DFT results

gaseous PtOBr (name: bromooxoplatinum) was studied in ωB97X-D3(BJ) (remark: a ground state's spin is unsure), where its Hirshfeld atomic charge of Pt equals 0.35 e, its Hirshfeld atomic charge of O equals -0.21 e, its Hirshfeld atomic charge of Br equals -0.14 e, its integrated spin density on the Pt atom (Hirshfeld partitioning) equals 0.34, its integrated spin density on the O atom (Hirshfeld partitioning) equals 0.68 and its integrated spin density on the Br atom (Hirshfeld partitioning) equals -0.01. gaseous Pt(PF3)⁺ (doublet, cation of: (trifluorophosphine)platinum) was studied in ωB97X-D3(BJ), where its Hirshfeld atomic charge of Pt equals 0.58 e, its net Hirshfeld charge of the PF3 fragment equals 0.42 e, its integrated spin density on the Pt atom (Hirshfeld partitioning) equals 0.90 and its Hirshfeld spin population on the trifluorophosphine ligand equals 0.10. gaseous PtOCl⁺ (triplet, cation of: chlorooxoplatinum) was studied in ωB97X-D3(BJ), where its Hirshfeld atomic charge of Pt equals 0.89 e, its Hirshfeld atomic charge of O equals 0.02 e, its Hirshfeld atomic charge of Cl equals 0.09 e, its integrated spin density on the Pt atom (Hirshfeld partitioning) equals 0.91, its integrated spin density on the O atom (Hirshfeld partitioning) equals 1.03 and its integrated spin density on the Cl atom (Hirshfeld partitioning) equals 0.06. Within ωB97X-D3(BJ), gaseous PtCl⁺ (triplet, cation of: platinum monochloride) is found to have a Hirshfeld atomic charge of Pt of 0.84 e, a Hirshfeld atomic charge of Cl of 0.16 e, an integrated spin density on the Pt atom (Hirshfeld partitioning) of 1.43 and an integrated spin density on the Cl atom (Hirshfeld partitioning) of 0.57. gaseous PtF5 (name: platinum pentafluoride) was studied in ωB97X-D3(BJ), where its Hirshfeld atomic charge of Pt equals 1.01 e, its min. signed Hirshfeld charge on one F atom equals -0.22 e, its most positive fluorine Hirshfeld atomic charge equals -0.12 e, its integrated spin density on the Pt atom (Hirshfeld partitioning) equals 0.58, its lowest spin population on an individual fluorine atom from Hirshfeld analysis equals -0.02 and its highest Hirshfeld atomic spin density on any F atom equals 0.11.